Relaxed structures from a DFT study of Ta on Si's site at the Frank partial of interstitial type in Si (Fd-3m)

They can include metastable forms and reference structures, such as a clean host or a free molecule. Learned potentials proposed many of the starting structures, and made any amorphous part.

The defect in the dipole's cell (Si623Ta, net moment 1 μB), relaxed in r2SCAN:
624
Lattice="20.0514 -20.3168 -0.0005 20.2121 20.3168 -0.0013 0 0 15.3992" pbc="T T T"
Si 25.356 -12.398 0.02
Si 18.656 -9.755 0.021
Si 14.127 -9.158 0.01
Si 20.905 -9.007 0.038
Si 14.14 -6.766 0.047
Si 30.049 6.504 0.03
Si 25.576 6.779 0.043
Si 18.799 9.023 0.038
Si 25.588 9.174 0.005
Si 21.048 9.773 0.018
Si 14.332 12.402 0.016
Si 25.374 -10.055 0.055
Si 27.658 -9.528 0.096
Si 27.656 -7.146 0.107
Si 20.933 -6.653 0.077
Si 29.92 -6.572 0.109
Si 23.214 -5.965 0.093
Si 16.376 -5.894 0.069
Si 29.946 -4.181 0.126
Si 23.266 -3.585 0.131
Si 16.389 -3.514 0.117
Si 11.799 -2.812 0.123
Si 18.669 -2.735 0.125
Si 21.052 2.75 0.124
Si 27.961 2.831 0.147
Si 23.335 3.529 0.116
Si 16.457 3.604 0.137
Si 23.34 5.91 0.067
Si 16.499 5.98 0.097
Si 9.778 6.557 0.128
Si 18.778 6.671 0.077
Si 12.043 7.139 0.114
Si 12.04 9.52 0.094
Si 14.322 10.058 0.055
Si 25.561 -2.877 0.15
Si 18.722 -0.364 0.188
Si 21.002 0.378 0.185
Si 14.169 2.894 0.165
Si 9.756 4.16 0.175
Si 25.552 -0.443 0.262
Si 27.862 0.256 0.328
Si 14.176 0.473 0.278
Si 11.913 -0.295 0.428
Ta 30.36 1.585 1.325
Si 8.289 -1.339 1.474
Si 6.001 -1.138 1.6
Si 33.588 -0.971 1.646
Si 32.992 1.277 1.586
Si 35.711 -1.855 1.743
Si 5.936 1.124 1.657
Si 3.823 1.953 1.741
Si 37.754 1.974 1.734
Si 22.069 18.35 1.734
Si 19.698 -19.145 1.753
Si 17.558 -16 1.84
Si 6.382 -4.77 1.843
Si 8.5 -3.634 1.843
Si 22.12 16.008 1.836
Si 19.921 19.162 1.751
Si 24.114 -16.066 1.871
Si 19.752 -15.204 1.858
Si 26.442 -13.256 1.943
Si 13.127 -13.112 1.891
Si 19.756 -12.871 1.901
Si 15.306 -12.187 1.9
Si 21.991 -12.142 1.92
Si 15.296 -9.84 1.934
Si 10.816 -9.57 1.9
Si 10.859 -7.19 1.893
Si 33.312 -4.728 1.892
Si 35.585 -4.18 1.862
Si 6.359 4.735 1.899
Si 33.465 4.912 1.861
Si 28.85 7.199 1.913
Si 22.198 9.031 1.946
Si 28.899 9.585 1.897
Si 24.428 9.886 1.926
Si 17.699 12.162 1.916
Si 24.431 12.244 1.888
Si 19.934 12.89 1.897
Si 26.615 13.22 1.87
Si 13.247 13.262 1.942
Si 19.923 15.223 1.853
Si 28.742 -10.446 2.025
Si 22.02 -9.804 1.96
Si 24.297 -9.174 1.981
Si 17.521 -8.999 1.95
Si 30.999 -7.499 2.024
Si 24.328 -6.805 2.013
Si 17.532 -6.642 1.99
Si 26.613 -6.181 2.033
Si 12.982 -6.027 1.975
Si 19.794 -5.873 2.005
Si 12.97 -3.591 2.038
Si 19.827 -3.511 2.044
Si 15.232 -2.734 2.049
Si 24.487 2.748 2.05
Si 19.894 3.53 2.045
Si 26.751 3.604 2.044
Si 31.467 3.71 1.969
Si 19.922 5.894 2.004
Si 26.728 6.041 1.974
Si 13.11 6.205 2.043
Si 22.186 6.669 1.987
Si 15.391 6.826 2.018
Si 8.694 7.492 2.038
Si 15.411 9.19 1.981
Si 17.684 9.824 1.958
Si 10.956 10.439 2.022
Si 26.677 -3.761 2.063
Si 28.974 -3.119 2.078
Si 22.117 -2.784 2.058
Si 22.153 -0.409 2.115
Si 17.578 0.423 2.12
Si 17.604 2.799 2.064
Si 10.792 3.154 2.135
Si 13.072 3.798 2.08
Si 15.309 -0.339 2.175
Si 24.428 0.353 2.171
Si 28.969 -0.636 2.312
Si 10.872 0.716 2.428
Si 8.816 -0.068 3.337
Si 31.007 0.323 3.358
Si 34.451 1.914 3.408
Si 5.021 -1.929 3.547
Si 32.476 -1.552 3.599
Si 2.865 -1.16 3.648
Si 36.797 -1.118 3.646
Si 36.654 1.194 3.605
Si 7.138 1.593 3.577
Si 20.727 -18.344 3.677
Si 2.817 1.153 3.664
Si 18.886 18.369 3.669
Si 20.828 -16.003 3.777
Si 23.045 -15.265 3.798
Si 16.484 -15.233 3.782
Si 23.079 -12.951 3.841
Si 16.439 -12.907 3.821
Si 18.65 -12.098 3.832
Si 11.959 -10.215 3.832
Si 9.708 -6.538 3.808
Si 5.176 -4.218 3.758
Si 9.725 -4.148 3.791
Si 32.243 -3.854 3.817
Si 7.442 3.877 3.82
Si 30.011 4.168 3.791
Si 34.542 4.2 3.788
Si 30.002 6.564 3.826
Si 32.132 7.741 3.816
Si 27.748 10.244 3.822
Si 21.048 12.114 3.824
Si 27.788 12.611 3.799
Si 23.262 12.919 3.809
Si 16.606 12.979 3.83
Si 23.219 15.242 3.766
Si 16.62 15.3 3.777
Si 18.84 16.024 3.769
Si 25.359 -12.394 3.868
Si 25.377 -10.05 3.904
Si 18.658 -9.755 3.872
Si 27.661 -9.52 3.944
Si 14.125 -9.152 3.862
Si 20.906 -9.007 3.889
Si 14.139 -6.763 3.898
Si 20.934 -6.654 3.925
Si 23.214 -5.967 3.942
Si 16.376 -5.892 3.918
Si 23.337 5.912 3.917
Si 16.499 5.98 3.946
Si 18.779 6.671 3.926
Si 25.572 6.784 3.896
Si 18.8 9.023 3.885
Si 25.586 9.178 3.854
Si 12.04 9.521 3.944
Si 21.049 9.772 3.867
Si 14.323 10.055 3.904
Si 14.334 12.399 3.863
Si 27.659 -7.136 3.956
Si 29.921 -6.555 3.959
Si 29.941 -4.154 3.993
Si 23.265 -3.591 3.976
Si 16.389 -3.513 3.967
Si 25.557 -2.887 3.997
Si 11.799 -2.811 3.972
Si 18.67 -2.735 3.973
Si 18.723 -0.364 4.035
Si 21.003 0.379 4.03
Si 21.049 2.751 3.973
Si 27.947 2.812 3.953
Si 14.169 2.893 4.014
Si 23.329 3.532 3.966
Si 16.457 3.604 3.986
Si 9.756 4.16 4.025
Si 9.778 6.557 3.978
Si 12.043 7.139 3.964
Si 25.586 -0.471 4.105
Si 14.175 0.473 4.128
Si 27.875 0.294 4.21
Si 11.911 -0.295 4.278
Si 8.289 -1.338 5.325
Si 6 -1.139 5.45
Si 33.706 1.181 5.448
Si 31.421 1.408 5.434
Si 33.719 -1.087 5.506
Si 5.933 1.122 5.507
Si 37.728 1.98 5.544
Si 19.678 -19.143 5.58
Si 35.824 -1.932 5.581
Si 3.821 1.953 5.589
Si 22.061 18.352 5.578
Si 19.909 19.162 5.59
Si 24.114 -16.066 5.72
Si 17.569 -15.997 5.698
Si 19.762 -15.206 5.711
Si 13.097 -13.187 5.732
Si 15.277 -12.217 5.747
Si 10.857 -7.185 5.746
Si 6.383 -4.769 5.693
Si 33.33 -4.725 5.738
Si 35.622 -4.234 5.714
Si 8.5 -3.633 5.694
Si 31.216 3.695 5.725
Si 6.359 4.735 5.748
Si 33.331 4.81 5.7
Si 28.895 9.596 5.75
Si 24.432 12.244 5.738
Si 19.936 12.888 5.744
Si 26.615 13.221 5.72
Si 19.924 15.221 5.697
Si 22.119 16.009 5.684
Si 26.442 -13.255 5.792
Si 19.758 -12.873 5.752
Si 21.992 -12.146 5.771
Si 15.283 -9.862 5.782
Si 22.016 -9.81 5.81
Si 10.813 -9.562 5.754
Si 24.29 -9.183 5.831
Si 17.511 -9.01 5.799
Si 17.528 -6.649 5.838
Si 12.98 -6.025 5.826
Si 26.734 6.043 5.821
Si 22.185 6.669 5.838
Si 28.851 7.216 5.758
Si 22.199 9.032 5.795
Si 15.412 9.189 5.83
Si 17.685 9.826 5.805
Si 24.428 9.886 5.777
Si 17.7 12.165 5.758
Si 13.251 13.263 5.785
Si 28.742 -10.443 5.873
Si 31.002 -7.493 5.871
Si 24.314 -6.82 5.864
Si 26.594 -6.204 5.886
Si 19.791 -5.877 5.853
Si 26.634 -3.797 5.918
Si 12.969 -3.59 5.888
Si 19.826 -3.513 5.892
Si 22.116 -2.785 5.904
Si 15.231 -2.733 5.899
Si 24.491 2.747 5.891
Si 17.603 2.799 5.913
Si 19.893 3.53 5.895
Si 26.756 3.604 5.871
Si 13.073 3.797 5.93
Si 19.922 5.894 5.854
Si 13.111 6.204 5.892
Si 15.392 6.825 5.868
Si 8.694 7.494 5.887
Si 10.957 10.443 5.87
Si 28.912 -3.157 5.959
Si 22.154 -0.408 5.955
Si 15.308 -0.339 6.024
Si 17.578 0.423 5.967
Si 24.43 0.35 5.997
Si 10.792 3.153 5.985
Si 28.841 -0.718 6.245
Si 10.868 0.716 6.28
Si 8.81 -0.067 7.189
Si 30.862 0.063 7.212
Si 5.019 -1.931 7.395
Si 32.544 -1.585 7.433
Si 7.129 1.593 7.431
Si 34.659 1.954 7.41
Si 20.709 -18.346 7.518
Si 2.861 -1.161 7.493
Si 36.825 -1.137 7.509
Si 2.803 1.153 7.507
Si 36.804 1.177 7.504
Si 18.911 18.358 7.527
Si 20.831 -16.006 7.63
Si 23.048 -15.269 7.65
Si 16.475 -15.219 7.623
Si 5.177 -4.221 7.61
Si 9.723 -4.145 7.644
Si 34.522 4.242 7.617
Si 23.219 15.24 7.615
Si 16.639 15.277 7.64
Si 18.854 16.015 7.622
Si 23.079 -12.954 7.692
Si 16.439 -12.899 7.667
Si 25.358 -12.397 7.718
Si 18.651 -12.095 7.68
Si 11.961 -10.224 7.677
Si 18.655 -9.755 7.721
Si 14.122 -9.157 7.71
Si 20.903 -9.008 7.738
Si 14.138 -6.766 7.747
Si 9.707 -6.535 7.661
Si 32.252 -3.872 7.66
Si 7.441 3.875 7.67
Si 29.966 4.189 7.651
Si 29.994 6.572 7.677
Si 25.574 6.783 7.744
Si 32.13 7.73 7.658
Si 18.801 9.024 7.734
Si 25.586 9.177 7.706
Si 21.051 9.771 7.718
Si 27.745 10.249 7.677
Si 21.05 12.113 7.674
Si 14.336 12.4 7.711
Si 27.786 12.614 7.653
Si 23.264 12.918 7.66
Si 16.613 12.962 7.685
Si 25.375 -10.054 7.754
Si 27.659 -9.526 7.795
Si 27.658 -7.144 7.807
Si 20.928 -6.658 7.775
Si 29.922 -6.565 7.812
Si 23.206 -5.972 7.792
Si 16.374 -5.895 7.767
Si 29.941 -4.169 7.848
Si 23.251 -3.595 7.829
Si 16.388 -3.515 7.816
Si 11.799 -2.81 7.823
Si 18.668 -2.736 7.821
Si 21.049 2.751 7.822
Si 27.909 2.823 7.812
Si 23.331 3.528 7.811
Si 16.459 3.603 7.837
Si 23.339 5.91 7.765
Si 16.501 5.978 7.796
Si 9.777 6.556 7.827
Si 18.781 6.671 7.776
Si 12.042 7.137 7.812
Si 12.04 9.518 7.791
Si 14.323 10.055 7.751
Si 25.536 -2.889 7.85
Si 18.722 -0.364 7.881
Si 21.001 0.378 7.874
Si 14.17 2.893 7.865
Si 9.755 4.159 7.875
Si 25.53 -0.466 7.96
Si 14.176 0.473 7.977
Si 11.912 -0.295 8.128
Si 27.789 0.298 8.085
Si 8.28 -1.339 9.176
Si 31.377 1.351 9.168
Si 5.991 -1.138 9.301
Si 33.664 1.154 9.301
Si 35.838 -1.942 9.439
Si 33.73 -1.109 9.365
Si 5.917 1.123 9.358
Si 3.799 1.949 9.444
Si 37.794 1.983 9.448
Si 22.074 18.349 9.432
Si 19.927 19.159 9.449
Si 19.727 -19.146 9.46
Si 17.563 -15.992 9.541
Si 6.382 -4.774 9.548
Si 8.497 -3.633 9.545
Si 31.202 3.648 9.533
Si 33.314 4.79 9.547
Si 22.126 16.007 9.536
Si 24.113 -16.07 9.572
Si 19.757 -15.204 9.558
Si 26.44 -13.259 9.642
Si 13.089 -13.202 9.576
Si 19.756 -12.873 9.601
Si 15.27 -12.225 9.594
Si 21.99 -12.147 9.62
Si 15.278 -9.869 9.631
Si 10.814 -9.569 9.601
Si 17.506 -9.015 9.649
Si 10.858 -7.191 9.595
Si 33.33 -4.735 9.588
Si 35.623 -4.243 9.563
Si 6.358 4.732 9.598
Si 28.845 7.216 9.611
Si 22.201 9.031 9.648
Si 28.893 9.593 9.604
Si 24.432 9.883 9.631
Si 17.705 12.155 9.614
Si 24.432 12.242 9.592
Si 19.938 12.884 9.595
Si 26.618 13.214 9.579
Si 13.253 13.255 9.635
Si 19.932 15.216 9.552
Si 28.741 -10.449 9.723
Si 22.012 -9.812 9.66
Si 24.287 -9.188 9.681
Si 31.004 -7.508 9.719
Si 24.309 -6.825 9.713
Si 17.523 -6.654 9.688
Si 26.588 -6.211 9.734
Si 12.981 -6.028 9.675
Si 19.785 -5.882 9.703
Si 12.97 -3.592 9.738
Si 19.817 -3.518 9.743
Si 15.233 -2.734 9.749
Si 24.481 2.744 9.745
Si 19.899 3.531 9.747
Si 26.741 3.6 9.731
Si 19.926 5.896 9.706
Si 26.73 6.04 9.674
Si 13.11 6.204 9.742
Si 22.191 6.668 9.689
Si 15.392 6.824 9.716
Si 8.693 7.489 9.737
Si 15.413 9.186 9.678
Si 17.687 9.82 9.657
Si 10.957 10.432 9.718
Si 26.625 -3.805 9.763
Si 28.902 -3.168 9.801
Si 22.104 -2.79 9.756
Si 22.128 -0.412 9.81
Si 17.581 0.423 9.817
Si 17.607 2.799 9.765
Si 10.792 3.153 9.835
Si 13.072 3.797 9.78
Si 15.311 -0.339 9.873
Si 24.392 0.346 9.855
Si 28.817 -0.731 10.07
Si 10.87 0.716 10.128
Si 8.811 -0.066 11.035
Si 30.848 0.069 11.007
Si 5.015 -1.927 11.251
Si 32.526 -1.587 11.278
Si 7.13 1.594 11.273
Si 34.612 1.937 11.268
Si 20.708 -18.348 11.408
Si 2.856 -1.16 11.355
Si 36.836 -1.139 11.363
Si 2.802 1.153 11.38
Si 36.77 1.174 11.358
Si 18.919 18.357 11.38
Si 20.826 -16.006 11.479
Si 23.044 -15.27 11.499
Si 16.469 -15.226 11.47
Si 23.076 -12.956 11.542
Si 16.433 -12.905 11.514
Si 18.646 -12.099 11.53
Si 11.962 -10.229 11.525
Si 9.709 -6.54 11.511
Si 5.174 -4.217 11.461
Si 9.725 -4.149 11.493
Si 32.247 -3.877 11.506
Si 7.441 3.876 11.52
Si 29.982 4.154 11.48
Si 34.516 4.23 11.459
Si 30.007 6.544 11.515
Si 32.131 7.723 11.504
Si 27.758 10.227 11.543
Si 21.048 12.113 11.527
Si 27.792 12.599 11.512
Si 23.261 12.92 11.511
Si 16.614 12.96 11.536
Si 23.218 15.242 11.47
Si 16.641 15.274 11.491
Si 18.855 16.014 11.471
Si 25.355 -12.4 11.568
Si 25.372 -10.057 11.603
Si 18.652 -9.759 11.57
Si 27.656 -9.531 11.644
Si 14.122 -9.16 11.559
Si 20.9 -9.012 11.588
Si 14.138 -6.768 11.596
Si 20.924 -6.662 11.624
Si 23.201 -5.978 11.641
Si 16.374 -5.896 11.618
Si 23.345 5.911 11.621
Si 16.5 5.98 11.646
Si 18.779 6.672 11.627
Si 25.584 6.776 11.604
Si 18.799 9.025 11.589
Si 25.592 9.171 11.562
Si 12.04 9.517 11.642
Si 21.049 9.772 11.569
Si 14.324 10.049 11.6
Si 14.339 12.391 11.558
Si 27.653 -7.15 11.655
Si 29.92 -6.582 11.654
Si 29.938 -4.193 11.681
Si 23.243 -3.602 11.676
Si 16.388 -3.516 11.667
Si 25.527 -2.902 11.698
Si 11.799 -2.812 11.672
Si 18.668 -2.736 11.674
Si 18.719 -0.364 11.737
Si 20.997 0.379 11.733
Si 21.055 2.751 11.678
Si 27.923 2.795 11.65
Si 14.17 2.894 11.714
Si 23.34 3.531 11.671
Si 16.459 3.604 11.686
Si 9.755 4.158 11.725
Si 9.776 6.555 11.678
Si 12.042 7.136 11.663
Si 25.512 -0.479 11.8
Si 14.177 0.473 11.827
Si 27.766 0.267 11.913
Si 11.913 -0.295 11.977
Si 8.288 -1.337 13.023
Si 31.327 1.298 13.009
Si 6 -1.138 13.15
Si 33.727 -1.111 13.206
Si 5.936 1.124 13.209
Si 33.622 1.155 13.177
Si 19.663 -19.144 13.33
Si 35.834 -1.939 13.284
Si 3.823 1.952 13.295
Si 37.707 1.975 13.333
Si 22.058 18.353 13.292
Si 19.905 19.162 13.315
Si 24.113 -16.066 13.422
Si 17.557 -15.999 13.389
Si 19.752 -15.209 13.407
Si 13.089 -13.209 13.423
Si 15.269 -12.227 13.443
Si 10.859 -7.194 13.444
Si 6.382 -4.768 13.394
Si 33.335 -4.747 13.426
Si 35.622 -4.24 13.408
Si 8.5 -3.633 13.393
Si 31.219 3.608 13.362
Si 6.358 4.734 13.448
Si 33.318 4.782 13.393
Si 24.431 12.244 13.44
Si 19.934 12.888 13.448
Si 26.614 13.222 13.423
Si 19.923 15.221 13.407
Si 22.118 16.011 13.389
Si 26.441 -13.257 13.493
Si 19.751 -12.878 13.45
Si 21.985 -12.152 13.47
Si 15.279 -9.87 13.48
Si 22.008 -9.818 13.509
Si 10.817 -9.575 13.451
Si 24.281 -9.196 13.531
Si 17.508 -9.015 13.499
Si 17.525 -6.653 13.539
Si 12.981 -6.029 13.525
Si 26.751 6.025 13.534
Si 22.186 6.668 13.538
Si 28.891 7.151 13.485
Si 22.198 9.031 13.497
Si 15.411 9.19 13.532
Si 28.914 9.553 13.47
Si 17.684 9.827 13.511
Si 24.428 9.885 13.478
Si 17.698 12.165 13.472
Si 13.255 13.247 13.479
Si 28.741 -10.447 13.573
Si 31.004 -7.505 13.571
Si 24.3 -6.836 13.563
Si 26.575 -6.228 13.585
Si 19.788 -5.88 13.555
Si 26.607 -3.831 13.609
Si 12.969 -3.592 13.587
Si 19.823 -3.516 13.595
Si 28.879 -3.225 13.623
Si 22.113 -2.787 13.609
Si 15.232 -2.734 13.599
Si 24.504 2.743 13.605
Si 17.604 2.799 13.614
Si 19.894 3.53 13.596
Si 26.785 3.586 13.577
Si 13.073 3.797 13.63
Si 19.923 5.894 13.555
Si 13.111 6.204 13.592
Si 15.391 6.826 13.568
Si 8.694 7.491 13.587
Si 10.957 10.435 13.569
Si 22.139 -0.41 13.665
Si 15.309 -0.339 13.725
Si 17.578 0.423 13.67
Si 24.41 0.351 13.709
Si 10.793 3.153 13.685
Si 28.82 -0.813 13.835
Si 10.873 0.716 13.978
Si 30.799 -0.048 14.833
Si 8.817 -0.069 14.886
Si 5.022 -1.928 15.097
Si 32.515 -1.628 15.098
Si 7.14 1.594 15.127
Si 20.723 -18.346 15.237
Si 2.865 -1.159 15.201
Si 36.788 -1.129 15.229
Si 2.814 1.153 15.217
Si 36.641 1.18 15.248
Si 34.431 1.904 15.222
Si 18.882 18.367 15.244
Si 20.826 -16.004 15.328
Si 23.043 -15.267 15.349
Si 16.472 -15.232 15.317
Si 5.175 -4.217 15.309
Si 9.725 -4.148 15.341
Si 32.255 -3.904 15.342
Si 34.523 4.212 15.299
Si 27.789 12.608 15.35
Si 23.218 15.242 15.317
Si 18.84 16.022 15.326
Si 23.077 -12.954 15.392
Si 16.433 -12.906 15.363
Si 18.646 -12.098 15.379
Si 11.963 -10.225 15.376
Si 9.708 -6.539 15.357
Si 7.443 3.878 15.37
Si 30.095 4.074 15.376
Si 32.15 7.726 15.36
Si 27.749 10.24 15.374
Si 21.047 12.114 15.376
Si 23.261 12.92 15.359
Si 16.605 12.979 15.395
Si 16.621 15.299 15.355
